{"compound": "Nb2HfSr3O9", "space_group": "P4/mmm", "system": "V_Sr^0 (site 2 of 2), 30-atom cell", "method": "r²SCAN", "density of electronic states g(E) within roughly 0.4 eV on either side of the Fermi level [states/eV per atom]": 0.172}
{"compound": "CuPd6Ba2P", "space_group": "R-3m", "method": "HISS", "density of electronic states g(E) within roughly 0.4 eV on either side of the Fermi level [states/eV per atom]": 0.213}
{"compound": "AlTiN", "space_group": "I-4m2", "system": "vanadium atom occupying a Ti lattice site, 1 in 10", "method": "GGA-PBEsol", "density of electronic states g(E) within roughly 0.4 eV on either side of the Fermi level [states/eV per atom]": 0.538}
{"compound": "Zn4Ag3MgBa2", "space_group": "P-4m2", "system": "V_Ag^0 (4-fold site), 30-atom cell", "method": "LDA", "density of electronic states g(E) within roughly 0.4 eV on either side of the Fermi level [states/eV per atom]": 0.562}
{"compound": "Al5Ni4Co3Ti2", "space_group": "P4mm", "system": "Ir_Co (site 2 of 3), 16.7% Ir", "method": "vdW-DF-cx", "density of electronic states g(E) within roughly 0.4 eV on either side of the Fermi level [states/eV per atom]": 0.696}
{"compound": "Ti4MgS8", "space_group": "R-3m", "method": "r2SCAN+D3(BJ)", "density of electronic states g(E) within roughly 0.4 eV on either side of the Fermi level [states/eV per atom]": 0.481}
{"compound": "ordered Hf1.5Zr0.5C", "space_group": "R-3m", "system": "Sc_Hf, 1 in 12", "method": "r²SCAN", "density of electronic states g(E) within roughly 0.4 eV on either side of the Fermi level [states/eV per atom]": 0.512}
{"compound": "Sr2AuIn3", "space_group": "Cm", "method": "r²SCAN", "density of electronic states g(E) within roughly 0.4 eV on either side of the Fermi level [states/eV per atom]": 0.436}
{"compound": "ZnIr2Zr", "space_group": "Fm-3m", "method": "HSE", "density of electronic states g(E) within roughly 0.4 eV on either side of the Fermi level [states/eV per atom]": 0.089}
{"compound": "Ni6AgS8", "space_group": "R-3", "system": "neutral S vacancy (next to 1 Ag and 3 Ni), 30-atom cell", "method": "HSE", "density of electronic states g(E) within roughly 0.4 eV on either side of the Fermi level [states/eV per atom]": 0.302}
{"compound": "Cr3Zr2Si", "space_group": "P63/mmc", "method": "LDA", "density of electronic states g(E) within roughly 0.4 eV on either side of the Fermi level [states/eV per atom]": 0.913}
{"compound": "ordered In2.5Ga0.5S4", "space_group": "I-4", "system": "H_i^0, 28-atom cell", "method": "v2-sregTM", "density of electronic states g(E) within roughly 0.4 eV on either side of the Fermi level [states/eV per atom]": 0.226}
{"compound": "Ni3PdCaB", "space_group": "P6/mmm", "method": "HSE", "density of electronic states g(E) within roughly 0.4 eV on either side of the Fermi level [states/eV per atom]": 0.289}
{"compound": "Ti3WGeSi7", "space_group": "P2", "method": "GGA-PBEsol", "density of electronic states g(E) within roughly 0.4 eV on either side of the Fermi level [states/eV per atom]": 0.311}
{"compound": "Sr3Mg2In9", "space_group": "C2/m", "system": "Ge substituting for In (8-fold site), 1 in 18", "method": "r²SCAN", "density of electronic states g(E) within roughly 0.4 eV on either side of the Fermi level [states/eV per atom]": 0.362}
{"compound": "ZrTaSn2S8", "space_group": "P2/m", "system": "neutral S vacancy (site 1 of 4), 24-atom cell", "method": "rev-vdW-DF2", "density of electronic states g(E) within roughly 0.4 eV on either side of the Fermi level [states/eV per atom]": 0.259}